Simulation summary

r²SCAN molecular dynamics gives one impact of a neutral 25 eV Kr atom on fluorinated m-HfO2(-111) slab with F coverage of 18.3 nm⁻² (incident along the normal, aimed at a point 0.1 Å from the highest Hf atom, on a line that passes 0.54 Å from F 1.8 Å above the top and 0.10 Å from Hf at the top, slab at 0 K, depths below the host's highest atom, negative above it) (remark: one trajectory, not a mean) an instantaneous separation r between the projectile and its nearest neighbour at 91.4 fs of 2.55 Å, an instantaneous separation r between the projectile and its nearest neighbour at 125.5 fs of 2.22 Å, an instantaneous separation r between the projectile and its nearest neighbour at 156.8 fs of 2.74 Å, an instantaneous separation r between the projectile and its nearest neighbour at 210.2 fs of 3.49 Å and an instantaneous separation r between the projectile and its nearest neighbour at 237.2 fs of 3.74 Å. LAK on r²SCAN geometries gives an In atom (with a share of the trapped electrons; neighbours O at 2.07, 2.12, 2.27 and 2.43 Å; nearest metal Zn at 2.56 Å; 2.67 Å from the defect) at interstitial H (charge -1; as a hydroxyl; nearest metals Zn at 2.4 Å, Zn at 2.5 Å, In at 2.7 Å, In at 2.9 Å and In at 3.0 Å) in amorphous 2:1:2 indium-gallium-zinc oxide (remark: such values missed their lab check, which had only other elements; a learned potential made the glass; it may ionize in a larger cell; metals trap two of the electrons, and in HSE06 such forms are almost never as stable as charge +1; includes a lasting rearrangement of the glass; the sign means little, as η is near 1) a ¹¹⁵In nuclear quadrupole coupling constant (C_Q) of -326 MHz and an asymmetry parameter of the nuclear quadrupole interaction of 0.89. optB88-vdW//rev-vdW-DF2 gives the reaction NH3* + O* → NH2* + OH* on Al-terminated NiAl(100) (remark: not checked against measurements) a reaction energy for separately adsorbed reactants and products of -0.52 eV. r²SCAN on r²SCAN+rVV10 geometries predicts that γ-InSe (R3m) with 3.12 % of the Se atoms substituted by Br, i.e. 5.3×10²⁰ Br per cm³ (bulk layered crystal, periodic array of neutral dopants, site beside 3 In (in its layer's upper half, along z), at the undoped r2SCAN+rVV10 lattice, site symmetry 3m) (remark: not checked against measurements; another form is close in energy, and other methods may prefer it) has a SOC correction to E_F − E_C in a rigid-band model of the pristine host at equal electron density of -0.004 eV. r²SCAN+rVV10 predicts that a freestanding HfO2 membrane with (111) faces and 6 cation layers, derived from the polar oIII polymorph (Pca2_1) (polar axis c, with 1 × (OH⁻ added on the positive face and H⁺ added on the negative face), doped with 2 Gd for Hf and 1 O vacancy per 45 Å² cell, dopants in the outermost cation layer at the polarization's negative face) (remark: not checked against measurements; includes a lasting rearrangement of the host; sensitive to the arrangement of H) has a change in the vacuum level difference across the slab relative to the undoped slab (positively polarised face minus negatively polarised face) of 1.00 eV. rev-vdW-DF2 gives H2O adsorbed on the (211) face of rhodium after preadsorption of 1.7 C5H4CH3 groups per nm² (1.78 nm² cell) (remark: the layer rearranges into a lower form than its reference) a net charge of the adsorbed species by Bader analysis of 0.00 e, an adsorption-induced work function change of 0.00 eV and a top harmonic vibrational frequency of the adsorbed species of 3512 cm^-1. r2SCAN meta-GGA predicts that a Zn atom (bonded to 4 O; 3.36 Å from the defect) at an O vacancy (charge +2; the missing O was bonded to 3 Ga; nearest metals Ga at 1.8 Å, Ga at 1.8 Å, Ga at 2.3 Å, Zn at 3.3 Å and Zn at 3.4 Å) in amorphous ternary oxide containing gallium and zinc in a mole ratio of 1 to 1 (remark: such values missed their lab check; a learned potential made the glass; includes a lasting rearrangement of the glass) has a ⁶⁷Zn quadrupolar coupling constant C_Q of 21.1 MHz and an asymmetry parameter of the nuclear quadrupole interaction of 0.72. rev-vdW-DF2 predicts that an ordered monolayer of the phosphonic acid C6H6F9O3P (R-PO(OH)2 → RPO3H* + ½ H2, R = 1H,1H,2H,2H-perfluorohexyl) on Co(0001) (clean surface) (3.81 molecules per nm², 2 per cell) (remark: this kind of calculation missed its lab check) has a ML thickness (top atom of uncoated substrate to top atom of film, leaving out H) of 10.6 Å. HSE06 ΔSCF on r²SCAN geometries predicts that a Ga atom (neighbours O at 1.80, 1.86 and 1.91 Å; H at 1.66 Å; nearest metal Ga at 2.95 Å; 1.6 Å from the defect) at an O vacancy holding one H (charge +1; as H on metal; the missing O was bonded to 3 Ga; nearest metals Ga at 1.6 Å, Ga at 1.9 Å, Ga at 3.0 Å, Ga at 3.2 Å and Ga at 3.6 Å) in amorphous Ga-Zn oxide (Ga:Zn = 5:1) (remark: not checked against measurements; a learned potential made the glass; includes a lasting rearrangement of the glass; without the cell's charged background, about 0.2 eV higher per unit of positive charge) has a Ga 2p binding energy relative to the average for gallium in the defect-free film of 0.59 eV. BEEF-vdW on rescaled rev-vdW-DF2 geometries gives N in a subsurface interstitial site of stepped Ru(10-15) (1.0 N atoms/nm², most stable site 2.15 to 4.3 Å deep) (remark: the same calculation in rev-vdW-DF2 missed its lab check on pure metals) a N absorption energy E_abs referenced to gas-phase NH3 − 3/2 H2 (negative values are exothermic) of 2.70 eV and an energy referenced to nitrogen adsorbed on the surface of 3.00 eV. LAK ΔSCF on r²SCAN geometries gives a Ga atom (with a share of the trapped electrons; neighbours O at 1.86, 1.87 and 1.92 Å; nearest metal Ga at 2.43 Å; 1.75 Å from the defect) at an O vacancy (charge 0; the missing O was bonded to 2 Ga and 1 Zn; nearest metals Ga at 1.4 Å, Ga at 1.7 Å, Zn at 2.3 Å, Ga at 3.1 Å and Ga at 3.1 Å) in amorphous ternary oxide containing gallium and zinc in a mole ratio of 2 to 1 (remark: not checked against measurements; a learned potential made the glass) a Ga 2p binding energy relative to the average for gallium in the defect-free film of -0.62 eV. r²SCAN+rVV10 predicts that O-deficient orthorhombic Pca2_1 HfO2 with uncompensated vacancies on 1.56% of the O sites ((001) film at 0% biaxial strain, Hf32O63 cell, lowest unconstrained path found for polarization reversal in 32 formula units) has a volume per cation at the transition state of 33.03 Å3 and a theoretical band-gap energy (at the transition state) of 2.28 eV.